Simulation summary

NiFe2(PO4)3 in R-3c; r2SCAN+U; density of states at the Fermi energy: 0.41 per eV per atom